Computed values

At the SevenNet-0+D3(BJ) (machine-learned potential) level, LuScSi2O7 (C2) shows a formation energy of -3.33 eV/atom.
At the PBEsol level, InGa2N3 (Cm) (+3% biaxial strain in the (001) plane) shows a longest distance from N to its first shell of neighbours of 2.170 Å and a strain normal to the (001) plane of -1.753 %.
According to PBEsol, monoclinic LiSb3O8 (No. 14) (at 6 GPa) has a calculated smallest direct gap of 1.387 eV.
According to PW91, orthorhombic TiTaAl4 (No. 38) has a formation energy of -0.30 eV/atom.
At the GW (G0W0 from LDA) level, orthorhombic BaTiO3 (barium metatitanate) (No. 38) shows a calculated smallest direct gap of 4.646 eV. Measurements on BaTiO3 (P4mm) find a smallest direct gap of 3.05 eV (298 K, optical absorption).
According to PET-MAD-S 1.6 (machine-learned potential), Rb3Cl2Br (P-6m2) (remark: without LO-TO splitting) has a highest zone-center phonon of 162 cm-1.
At the r2SCAN level, orthorhombic NbTiMoN3 (No. 38) (+1.6% biaxial strain in the (001) plane) shows a density of states within about 0.2 eV of the Fermi level of 0.090 states/eV per atom, an energy relative to the unstrained cell of 11.94 meV/atom and a mean in-plane stress, positive in tension of 11.79 GPa.
At the r2SCAN level, orthorhombic In3Sn (No. 65) (+0.75% biaxial strain in the (010) plane) shows a volume of 26.9 Å³/atom.
At the HSE06 level, monoclinic ordered GaP0.5As0.5 (No. 8) shows a calculated smallest direct gap of 1.658 eV. In the lab, GaP0.5As0.5 (alloy, F-43m) shows a smallest direct gap of 2.04 eV (polycrystal, 1e+17 carriers per cm³, 300 K, electroreflectance).
At the PBEsol level, trigonal ordered Mg0.5Zn0.5O (No. 156) (+2% biaxial strain in the (11-20) plane) shows an energy relative to the unstrained cell of 5.119 meV/atom and a mean in-plane stress, positive in tension of 3.702 GPa.
According to PBEsol, hexagonal MgSiN2 (magnesium silicon nitride) (No. 187) has a density of 2.576 g/cm³, a mean distance to the nearest neighbour of 1.856 Å, a lattice constant a of 3.215 Å, a lattice constant c of 5.788 Å and a mean distance from the Mg site to its 3 nearest neighbours of 1.856 Å. Measurements on MgSiN2 (Pna21) find a density of 3140 kg/m³ (ceramic, 300 K).
At the LDA level, hcp elemental magnesium (No. 194) (remark: doubtful) shows a density of states within about 0.2 eV of the Fermi level of 0.368 states/eV per atom.